First-principles data

Task: estimate the r2SCAN with independent particles and HSE06's gap, where absorption reaches 1 per μm result for MgP4 (P21/c) (gap: HSE06, wavelength: 589, thickness: 500) (remark: by direct transitions alone, 0.68 eV above the indirect gap).
Answer: absorption onset (α = 1 μm⁻¹) 1.81 eV

Task: estimate the r2SCAN+rVV10 with independent particles and HSE06's gap, where absorption reaches 1 per μm result for InSiS3 (P1) (remark: by direct transitions alone, 0.07 eV above the indirect gap).
Answer: absorption onset (α = 1 μm⁻¹) 3.60 eV

Q: What does r2SCAN with independent particles and HSE06's gap, where absorption reaches 1 per μm give for hexagonal gadolinium indate (remark: by direct transitions alone, 0.37 eV above the indirect gap)?
A: The absorption onset (α = 1 μm⁻¹) is 3.81 eV.

Q: What does r2SCAN with independent particles and r2SCAN0's gap, where absorption reaches 1 per μm give for AgIrF7 (Pnma) (gap: own, wavelength: 589, thickness: 500) (remark: by direct transitions alone, 0.03 eV above the indirect gap)?
A: The absorption onset (α = 1 μm⁻¹) is 3.13 eV.

Q: What does r2SCAN with independent particles and HSE06's gap, where absorption reaches 1 per μm give for Al2AsP (P-4m2) (remark: by direct transitions alone, 1.78 eV above the indirect gap)?
A: The absorption onset (α = 1 μm⁻¹) is 3.67 eV.

Task: estimate the r2SCAN+rVV10 with independent particles and HSE06's gap, where absorption reaches 1 per μm result for CaGa2Si2O8 (P-1) (gap: HSE06, wavelength: 589, thickness: 500) (remark: 0.57 eV above the gap).
Answer: absorption onset (α = 1 μm⁻¹) 6.59 eV

Task: estimate the r2SCAN+rVV10 with independent particles and G0W0's gap, where absorption reaches 1 per μm result for kesterite-type CZGeS (gap: G0W0, wavelength: 248, thickness: 500).
Answer: absorption onset (α = 1 μm⁻¹) 1.57 eV

Q: What does r2SCAN+rVV10 with independent particles and HSE06's gap, where absorption reaches 1 per μm give for MnIn2F6 (Imma)?
A: The absorption onset (α = 1 μm⁻¹) is 3.55 eV.

Task: estimate the r2SCAN+U with independent particles and r2SCAN+U's gap, where absorption reaches 1 per μm result for Mg3Cr2O7 (Cmc21).
Answer: absorption onset (α = 1 μm⁻¹) 0.94 eV

Q: What does r2SCAN with independent particles and HSE06's gap, where absorption reaches 1 per μm give for ordered Cd0.5Zn0.5Se (P-4m2)?
A: The absorption onset (α = 1 μm⁻¹) is 1.82 eV.

Task: estimate the r2SCAN with independent particles and HSE06's gap, where absorption reaches 1 per μm result for Li4NH (lithium nitride hydride) (I41/a) (remark: by direct transitions alone, 0.41 eV above the indirect gap).
Answer: absorption onset (α = 1 μm⁻¹) 3.45 eV

Task: estimate the r2SCAN with independent particles and HSE06's gap, where absorption reaches 1 per μm result for SbSiTe3 (R-3) (remark: by direct transitions alone, 0.34 eV above the indirect gap).
Answer: absorption onset (α = 1 μm⁻¹) 1.48 eV

Q: What does r2SCAN with independent particles and HSE06's gap, where absorption reaches 1 per μm give for K3GaF6 (Fm-3m) (remark: 0.44 eV above the gap)?
A: The absorption onset (α = 1 μm⁻¹) is 8.74 eV.

Task: estimate the r2SCAN with independent particles and HSE06's gap, where absorption reaches 1 per μm result for Ta9O21(PO4) (I-4) (remark: by direct transitions alone, 0.44 eV above the indirect gap).
Answer: absorption onset (α = 1 μm⁻¹) 4.79 eV

Task: estimate the an independent-particle absorption spectrum (r2SCAN, shifted to HSE06's gap) result for HgZn2S3 (Cc).
Answer: absorption onset (α = 1 μm⁻¹) 2.19 eV, static birefringence Δn (IPA) 0.036, variation of the optical absorption onset with polarisation 0.03 eV, index of refraction n(λ → ∞) at the independent-particle level 2.45, IPA optical dielectric constant 6.00 and theoretical maximum solar cell efficiency for a film 50 nm thick 7.4 %

Task: estimate the r2SCAN+rVV10 with independent particles and HSE06's gap, where absorption reaches 1 per μm result for ordered Sb2Se1.5S1.5 (P21/m) (remark: by direct transitions alone, 0.15 eV above the indirect gap).
Answer: absorption onset (α = 1 μm⁻¹) 1.68 eV